{"formula": "tetragonal CaCuPtGe₂", "sg": "I4̄m2", "xc": "r2SCAN+SOC", "average DOS within approximately ±0.4 eV of the Fermi level [states/eV per atom]": 0.423}
{"formula": "Ti2Pt2InBi", "sg": "Fdd2", "case": "Ag substituting for Pt, 1 in 8", "xc": "r2SCAN", "a-axis lattice constant [Å]": 8.887, "unit-cell edge length b [Å]": 8.878, "unit cell dimension c [Å]": 12.62, "average of the 8 shortest interatomic distances from the doping site [Å]": 2.770, "atomic volume change ΔΩ/Ω_0 [%]": 1.174}
{"formula": "monoclinic Ag₂HgSiOTeSe₂", "sg": "Cm", "xc": "HSE06", "average bond length from Te to its 4 closest atoms [Å]": 2.711, "average bond length from Se to its 4 closest atoms [Å]": 2.597}
{"formula": "In3GaN4", "sg": "I-42m", "case": "neutral Ga interstitial, 32-atom cell, from the pure elements", "xc": "HSE06", "remark": "doubtful: it includes the strain energy of another functional's geometry", "formation energy E_f [eV]": 5.87}